Simulation summary

crystal	case	method	remark	binding energy of 2 H relative to free atoms (positive = bound), with the Fermi level at the valence band maximum of amorphous InGaZnO$_4$ [eV]	E$_B$ (positive = exothermic binding) from 2 atomic H, midgap E$_F$ in a-InGaZnO$_4$ [eV]
an O vacancy with added 2 H near the interface of amorphous Al2O3 on amorphous InGaZnO4	1.4 Å into the amorphous Al2O3 from interface 2	hybrid DFT (HSE06)	one site in one model; a nearby site is lower; a lower state of another sort isn't counted; a lower structure may be missing; the passivant doesn't stay bonded at the defect; includes a wider rearrangement of the stack; an unsure charge correction; not checked against measurements	10.42	7.79